MACE-MPA-0 (machine-learned potential) gives TaNb2Sb3 [Imm2, No. 44] (at 3 GPa) a V/N of 21.1 Å^3/atom. r2SCAN gives InAl2N3 [P3m1, No. 156] a V/N of 12.1 Å^3/atom. SevenNet-0 (machine-learned potential) gives TiNbGe [Pmm2] a V/N of 17.0 Å^3/atom. LDA predicts that BaNiSe3 [P63/mmc, No. 194] has a V/N of 22.6 Å^3/atom. r2SCAN gives Hg3SeTe2 [Pmm2, No. 25] a V/N of 33.5 Å^3/atom. AM05 predicts that LuNbO4 [P21/c, No. 14] has a V/N of 12.9 Å^3/atom. r2SCAN gives Au2AgNiIn2 [P-4m2, No. 115] a V/N of 20.4 Å^3/atom. PET-OMAD-S (machine-learned potential) predicts that Nb6CN2 [P312, No. 149] has a V/N of 13.4 Å^3/atom. MACE-MPA-0 (machine-learned potential) predicts that Nb2CoAl8 [P4/mmm, No. 123] has a V/N of 15.4 Å^3/atom. PBEsol predicts that TaAl [P21/m, No. 11] has a V/N of 16.4 Å^3/atom. rVV10 gives Nb2PtS4Se2 [P3m1, No. 156] a V/N of 21.0 Å^3/atom. r2SCAN predicts that Sc2ZrN3 [Immm] (-0.5% uniaxial strain along [010]) has a V/N of 11.5 Å^3/atom. LDA predicts that ZrCu2Ge [Fm-3m, No. 225] has a V/N of 14.4 Å^3/atom. PET-OMat-S+D3(BJ) (machine-learned potential) predicts that Zr3S2Se4 [R3, No. 146] (-2% axial strain in the [0001] direction) has a V/N of 23.2 Å^3/atom. r2SCAN predicts that CrRh2 [P63/mmc] (-1% biaxial strain in the (11-20) plane) has a V/N of 12.8 Å^3/atom. PBEsol gives La4Hg3Zn [P4/mmm, No. 123] (at 8 GPa) a V/N of 24.5 Å^3/atom.